Computed values

Sc₄PdAg (#65) / DFT-HSE06 / mean atomic volume: 22 A^3/atom